{"compound": "platinum (Pt)", "space_group": "Fm-3m", "method": "DFT (PBEsol)", "resistivity ρ at 300 K [micro-ohm cm]": 8.3, "lab value": "resistivity = 10.5 μΩ cm (bulk value)"}